Crystal & Space group & System & Theory & Remark & Result \\
\hline
Ba2CaPbSe4 & P2/m & - & PBEsol & - & theoretical energy gap 1.82 eV \\
TaSnTiSe₆ & P3m1 & point defect Pb(Sn), site fraction 1/4 & optB88-vdW & - & average DOS within approximately ±0.4 eV of the Fermi level 0.416 states/eV per atom \\
Al₃ZnBa(100) & I4̄m2 & d_slab = 11.2 Å & PBEsol & - & electron work function 3.54 eV \\
Ca₄BaSe₅ & C2/m & - & HSE06 & - & formation energy -2.19 eV per atom \\
Ga₅CuO₈ & F4̄3m & point defect Cl(O) (next to 4 Ga), site fraction 1/16 & HISS & - & average DOS within approximately ±0.4 eV of the Fermi level 0.010 states/eV per atom; net μ_spin per cell 1 μ_B; maximum spin magnetic moment on a single atom 0.288 μ_B \\
Al₂PAs(100) & Pmn2₁ & d_slab = 5.9 Å & MS1 & doubtful: it includes the strain energy of another functional's geometry & surface energy 0.90 J/m2 \\
IrLaAs₂ & - & (112̄0)-oriented film, ca. 10 Å thick, in the ordered crystal's own setting, outermost La sites occupied by Y & PBEsol & - & mean nearest-neighbor separation 2.578 Å; out-of-plane distance between the outermost atoms 8.407 Å; separation between a replacement atom and the closest atom in the rest of the thin film 2.817 Å \\
Cd₆MgSe₃Te₄ & R3m & point defect V(Te)⁰ (site 3 of 4), 42 atoms per supercell, pure elements as reference & BEEF-vdW & doubtful: it includes the strain energy of another functional's geometry & E_form 1.89 eV \\
CaMg5As4 & P-3m1 & - & r2SCAN+D4 & - & V/N 22.0 Å³/atom \\
Be₃MgPo₄ & P4̄3m & - & PBEsol & - & bulk modulus 45 GPa \\
Si5Ge2Sn3 & Imm2 & - & HSE06 & - & theoretical largest gap near EF 0.461 eV; theoretical energy separation between the highest filled and lowest empty states 0.461 eV \\
rock-salt CrN & Fm-3m & Ru substituting for Cr, 1 in 16 & r2SCAN & not the ground state & substitutional energy 2.36 eV \\
Cs₂GeBr₄ClI & I4mm & - & PBEsol & - & conduction-band effective mass 0.28 m_0 \\
CuAgRb₂Br₄Cl₂ & I4/mmm & point defect O(Cl), site fraction 1/8 & HSE06 & - & maximum spin magnetic moment on a single atom 0.247 μ_B \\
Ti₃Pb₂O₈ & C2/m & - & MACE-MPA-0 (machine-learned potential) & - & Voigt–Reuss–Hill shear modulus 36.68 GPa; VRH Young's modulus 97.74 GPa; Poisson's ratio (Voigt–Reuss–Hill average) 0.332; speed of sound (longitudinal, polycrystalline) 4.850 km s⁻¹; polycrystalline transverse sound velocity 2.431 km s⁻¹; Debye temperature (elastic) 335.9 K \\
Al₄Co₅Ti & P4/mmm & - & PBEsol & - & formation energy -0.59 eV per atom \\
NdTiGe & P4/nmm & - & PBEsol+SOC & - & net spin moment 1.29 Bohr magnetons per atom \\
CdSe & Pmmn & point defect As(Se) (site 1 of 2), site fraction 1/12 & SevenNet-0 (machine-learned potential) & - & substitutional energy 1.08 eV \\
GeSi₂C₂Sn & P1 & point defect Sn(Ge)⁰, supercell size: 24 atoms & r2SCAN & - & average outward relaxation of the first-neighbor shell around the defect 0.118 Å; largest displacement of a host atom 0.156 Å \\
MnRbI₃ & P6₃/mmc & point defect Co(Mn), site fraction 1/6 & PBEsol & - & substitutional energy 1.43 eV \\
Lu3TaO7 & C2221 & La substituting for Lu (7-fold site), 1 in 12 & PBEsol & - & theoretical largest gap near EF 3.257 eV; theoretical energy separation between the highest filled and lowest empty states 3.257 eV \\
CuBa₂LiP₂(112̄0) & P6̄m2 & d_slab = 8.6 Å & HLE16 & - & electron affinity 1.86 eV \\
Sn₃Ge₂Si₃ & P3m1 & point defect V(Ge)⁰ (next to 4 Si), supercell size: 32 atoms & HSE06 & - & theoretical energy separation between the highest filled and lowest empty states 0.000 eV \\
ZrCu₂S₃ & - & point defect Se(S) (next to 2 Cu and 2 Zr) in a sheet, site fraction 1/18 & GAM & - & VBM depth below vacuum 5.35 eV \\